Calculated properties

Compound	Case	Method	Remark	Result
SiO2/Si(001)	O vacancy (charge 0; 5.3 Å into the amorphous SiO2 from the interface; nearest its centre are Si at 1.4 Å, Si at 1.4 Å and O at 2.1 Å) in a stack	PBEsol on HSE06 geometries	atoms' shifts narrowly missed their lab check; one small model of the interface	initial-state O 1s XPS shift produced by the defect at a single atomic site 3.9 Å from its center -0.02 eV
amorphous SiO2 with an orthorhombic HfO2(100) overlayer	interstitial O (charge -2; 0.6 Å into the amorphous SiO2 from the interface; nearest its centre are O at 0.0 Å, Si at 1.6 Å and Hf at 2.1 Å) in a stack	PBEsol on HSE06 geometries	atoms' shifts narrowly missed their lab check; one small model of the interface	initial-state O 1s XPS shift produced by the defect at a single atomic site 3.6 Å from its center -0.51 eV; initial-state Si 2p XPS shift produced by the defect at a single atomic site 3.8 Å from its center -0.35 eV; initial-state O 1s XPS shift produced by the defect at a single atomic site 3.8 Å from its center -0.31 eV